With ωB97X-D3(BJ), we obtain for gaseous CHF2CHF⁻ (singlet, in loosely held pieces, anion of: 1,2,2-trifluoroethyl radical) a d_min(C–F) of 1.365 angstrom, a carbon–carbon distance of 1.324 angstrom and a d_min(C–H) of 1.085 angstrom.
With ωB97X-D3(BJ), we obtain for gaseous c-C4HF7⁺ (doublet, rearranged, cation of: heptafluorocyclobutane) a d_min(C–F) of 1.274 angstrom, a shortest C-C distance of 1.543 Å and a d_min(C–H) of 1.096 angstrom.
Calculations on gaseous c-C4H2F6⁺ (doublet, rearranged, cation of: 1,1,2,2,3,3-hexafluorocyclobutane) with ωB97X-D3(BJ) yield a d_min(C–F) of 1.283 angstrom, a shortest C-C distance of 1.507 Å and a d_min(C–H) of 1.092 angstrom.
With ωB97X-D3(BJ), we obtain for gaseous CH2FCH2F⁻ (doublet, in loosely held pieces, anion of: 1,2-difluoroethane) (remark: the ion is at best metastable) a d_min(C–F) of 1.427 angstrom, a d_min(C–H) of 1.088 angstrom and a carbon–carbon distance of 1.470 angstrom.